Simulation summary

Task: estimate the r²SCAN result for Mo1 Ta1 W1 in Amm2.
Answer: ΔEf -0.12 eV/atom

Task: estimate the MACE-MPA-0 (machine-learned potential) result for Au1 Cu1 Zr4 in I422.
Answer: ΔEf -0.23 eV/atom

Task: estimate the LDA result for Sc2GaN3 in Cmcm (remark: doubtful: it includes the strain energy of another functional's geometry).
Answer: ΔEf -1.60 eV/atom

Q: What does r²SCAN give for Hg1 S2 Se2 Zn3 in Amm2?
A: The ΔEf is -0.72 eV/atom.

Q: What does rev-vdW-DF2 give for Pt1 S4 Se2 Te2 Zr3 in P1?
A: The ΔEf is -1.15 eV/atom.

Q: What does mBEEF give for Ge1 Pd2 Si1 in P4mm?
A: The ΔEf is -0.49 eV/atom.

Q: What does LDA give for Bi1 Ga2 In2 P3 in R3m (remark: doubtful: it includes the strain energy of another functional's geometry)?
A: The ΔEf is -0.14 eV/atom.

Task: estimate the PET-MAD-S 1.6 (machine-learned potential) result for Al3 Ga1 Ti2 in R3̄m.
Answer: ΔEf -0.39 eV/atom

Q: What does MS1 give for Cs2BaCd2O4 in C2/m?
A: The ΔEf is -1.48 eV/atom.

Task: estimate the GGA-PBEsol result for Na1 Se2 Y1 in P3̄m1.
Answer: ΔEf -1.68 eV/atom

Q: What does r²SCAN give for Ba1 Cu1 Pd1 Si1 in R3m?
A: The ΔEf is -0.51 eV/atom.

Q: What does MACE-MPA-0 (machine-learned potential) give for LiCa2SbO in P4/mmm?
A: The ΔEf is -1.76 eV/atom.